- rock-salt-structured MgO with Mg-site Be substitution (1 in 16 f.u.), (111) film at -2% biaxial strain, space group Cm, pseudocubic axes a ≤ b ≤ c: PBEsol on r2SCAN+rVV10 geometries (remark: not checked against measurements) mean Born effective charge of Mg along a 1.95 e, mean Born effective charge of Mg along b 1.95 e, mean Born effective charge of Mg along c 1.95 e, mean Born effective charge of Be along a 2.06 e, mean Born effective charge of Be along b 2.06 e, mean Born effective charge of Be along c 2.05 e